Task: estimate the r2SCAN molecular dynamics result for one impact of a neutral 15 eV Ar atom on restructured form of amorphous Al2O3 with F (perpendicular impact 0.1 Å from the topmost atom (F), trajectory 0.07 Å from F at +1.3 Å relative to the top and 0.98 Å from Al at the top, substrate T = 0 K, at the time of greatest force on the projectile) (remark: one trajectory, not a mean; a learned potential made the glass).
Answer: force on the projectile 19.9 eV/Å, distance from the projectile to the nearest F atom 1.68 Å and depth of the projectile (below the host's highest atom, negative above it) -2.76 Å

Q: What does r2SCAN molecular dynamics give for one impact of a neutral 50 eV Ar atom on clean Si0.5Ge0.5(100) with the p(2×2) buckled-dimer reconstruction (at normal incidence, lateral offsets 0.80 Å from Ge at the top and 1.81 Å from Ge 1.5 Å down from the top, surface at 0 K, at F_max on the projectile) (remark: one trajectory, not a mean)?
A: The force on the projectile is 81.2 eV/Å, the distance from the projectile to the nearest Ge atom is 1.40 Å, the depth of the projectile (below the host's highest atom, negative above it) is -0.94 Å and the kinetic energy of the projectile is 22.53 eV.

Q: What does r2SCAN molecular dynamics give for one impact of a neutral 50 eV Ar atom on α-cristobalite SiO2(101) with 4.9 single silanols per nm² (incident along the normal, on a line that passes 0.60 Å from H 0.1 Å above the top and 1.31 Å from O 0.3 Å below the top, slab at 0 K, at the moment of the greatest force on the projectile) (remark: one trajectory, not a mean)?
A: The force on the projectile is 25.8 eV/Å and the distance from the projectile to the nearest Si atom is 1.70 Å.

Task: estimate the r2SCAN molecular dynamics result for one impact of a neutral 25 eV Ar atom on adsorbate-free Al(100) (0 K slab, normal-incidence trajectory whose line lies 1.06 Å and 1.96 Å from two Al atoms at the top, taken at the projectile's force maximum) (remark: one trajectory, not a mean).
Answer: force on the projectile 21.3 eV/Å, distance from the projectile to the nearest Al atom 1.66 Å, depth of the projectile (below the host's highest atom, negative above it) -1.01 Å and kinetic energy of the projectile 13.47 eV

Task: estimate the r2SCAN molecular dynamics result for one impact of a neutral 25 eV H atom on bare TiN(100) (incident along the normal, aimed at a point 0.1 Å from the highest Ti atom, on a line that passes 0.10 Å from Ti 0.2 Å below the top and 0.10 Å from N 2.2 Å below the top, slab at 0 K, at the moment of the greatest force on the projectile) (remark: the pseudopotentials make the closest collision's repulsion too high; one trajectory, not a mean; leaves out the loss to the electrons, which may be larger).
Answer: force on the projectile 124.5 eV/Å, distance from the projectile to the nearest Ti atom 0.72 Å, depth of the projectile (below the host's highest atom, negative above it) -0.53 Å and kinetic energy of the projectile 0.50 eV

Q: What does r2SCAN molecular dynamics give for one impact of a neutral 50 eV Ar atom on fluorinated monoclinic HfO2(-111), with 18.3 F per nm² (incident along the normal, on a line that passes 1.88 Å from F 1.8 Å above the top and 1.18 Å from F 1.2 Å above the top, slab at 0 K, at the moment of the greatest force on the projectile) (remark: one trajectory, not a mean)?
A: The force on the projectile is 30.1 eV/Å, the distance from the projectile to the nearest F atom is 1.55 Å, the depth of the projectile (below the host's highest atom, negative above it) is -0.52 Å and the kinetic energy of the projectile is 11.75 eV.